First-principles data

compound; symmetry; method; result
BaAlGe; #194; r2SCAN meta-GGA; "field gradient Vzz (Al) 0.05 ×10²¹ V/m²; field gradient's asymmetry (Al) 0.00; quadrupole coupling size (Al) 0.161 MHz; highest NQR line (Al) 0.048 MHz; field gradient Vzz (Ge) -0.80 ×10²¹ V/m²; field gradient's asymmetry (Ge) 0.00"
V2Ni3Si; R-3m; r2SCAN meta-GGA; "field gradient Vzz (V) -0.78 ×10²¹ V/m²; field gradient's asymmetry (V) 0.00; quadrupole coupling size (V) 0.981 MHz; highest NQR line (V) 0.210 MHz; field gradient Vzz (Ni) 1.52 ×10²¹ V/m²; field gradient's asymmetry (Ni) 0.78"